First-principles data

Crystal, Case, Functional, Remark, Result
"indium zinc oxide (amorphous, 2 In per 1 Zn)", "In atom (bonded to 5 O at 2.12 to 2.22 Å), defect-free, quenched sample 4", r²SCAN, "such values missed their lab check, which had only other elements; a learned potential made the glass", ¹¹⁵In quadrupolar coupling constant C_Q 247 MHz; EFG asymmetry parameter η 0.47
"indium zinc oxide (amorphous, 5 In per 1 Zn)", "In atom (bonded to 6 O at 2.09 to 2.61 Å), defect-free, quenched sample 3", r²SCAN, "such values missed their lab check, which had only other elements; a learned potential made the glass", ¹¹⁵In quadrupolar coupling constant C_Q -255 MHz; EFG asymmetry parameter η 0.86
a-InGaZnO (In:Ga:Zn = 3:2:1), "In atom (bonded to 5 O; to 6 O without the defect; 3.71 Å from the defect) at an O vacancy holding one H (charge -1; as H on metal; the missing O was bonded to 2 In and 1 Ga; nearest metals In at 1.9 Å, In at 2.1 Å, Ga at 2.4 Å, Ga at 3.3 Å and Ga at 3.4 Å)", r²SCAN, "such values missed their lab check, which had only other elements; a learned potential made the glass; it may ionize in a larger cell; metals trap two of the electrons, and in HSE06 such forms are almost never as stable as charge +1", ¹¹⁵In quadrupolar coupling constant C_Q 220 MHz; EFG asymmetry parameter η 0.77
amorphous In-Ga oxide (In:Ga = 3:1), "In atom (bonded to 6 O; 3.66 Å from the defect) at interstitial H (charge +1; as a hydroxyl; nearest metals Ga at 2.5 Å, In at 2.6 Å, In at 2.9 Å, In at 3.0 Å and In at 3.1 Å)", HSE06 on r2SCAN geometries, "such values missed their lab check, which had only other elements; a learned potential made the glass; the sign means little, as η is near 1", ¹¹⁵In quadrupolar coupling constant C_Q -353 MHz
"indium gallium oxide (amorphous, 2 In per 1 Ga)", "In atom (bonded to 6 O; 3.16 Å from the defect) at interstitial H (charge -1; as H on metal; nearest metals In at 1.8 Å, In at 2.3 Å, Ga at 2.5 Å, In at 3.2 Å and Ga at 3.5 Å)", r²SCAN, "such values missed their lab check, which had only other elements; a learned potential made the glass; usually not the lowest form at this charge", ¹¹⁵In quadrupolar coupling constant C_Q 217 MHz; EFG asymmetry parameter η 0.81